Sn3CaBa2O9 in P4/mmm
functional: MACE-MPA-0 (machine-learned potential)
formation energy: -2.30 eV atom⁻¹